At the HSE06 level, SrBi3O4I3 (I4mm) shows a calculated band gap of 0.71 eV. According to HSE06, BaCo₄Sb₂O₁₂ (I4/m, tetragonal) has a calculated band gap of 3.73 eV.